amorphous Ga-Zn oxide (Ga:Zn = 1:1), O atom (bonded to 2 Ga and 1 Zn; 3.12 Å from the defect) at an O vacancy holding one H (charge -1; as H on metal; the missing O was bonded to 1 Ga and 3 Zn; nearest metals Ga at 1.5 Å, Zn at 1.7 Å, Zn at 1.8 Å, Zn at 2.0 Å and Ga at 3.3 Å); HSE06 on r²SCAN geometries (remark: such values missed their lab check; a learned potential made the glass; metals trap two of the electrons, and in HSE06 such forms are almost never as stable as charge +1); C_Q (e²qQ/h) of ¹⁷O 6.27 MHz
BeO [P63mc], inversion domain boundary of the type IDB* on (10-10), under 2% compressive biaxial strain in the plane, repeated every 30 Å; TASK on r²SCAN geometries (remark: not checked against measurements); computed BGN 0.043 eV; valence-band offset relative to the perfect crystal (positive when the edge is higher) 0.035 eV; conduction band offset relative to the perfect crystal (positive upward) -0.008 eV
extra Mg atom in organosilicate glass (SiCOH) with one methyl group to each Si, defect charge 0, energetically preferred site of each cell, arithmetic mean over cells; r²SCAN+rVV10 on r²SCAN geometries (remark: not checked against measurements; the glass is a bond-switching model); heat of solution relative to bulk Mg 0.92 eV; E$_{sol}$ (ref. free Mg atom) -0.89 eV
C [Fd-3m], point defect Hg$_\text{C}$, ground-state structure at each charge state q; HSE06; lowest principal value of the defect elastic dipole, q = -1, Fermi energy at the valence-band maximum (expansion positive) 40.5 eV; elastic dipole P$_{mid}$ (intermediate eigenvalue, positive for outward expansion of the crystal), charge -1, E$_{F}$ = VBM 54.6 eV; largest elastic dipole eigenvalue at charge -1, Fermi energy at the valence-band maximum (positive if the lattice expands) 54.6 eV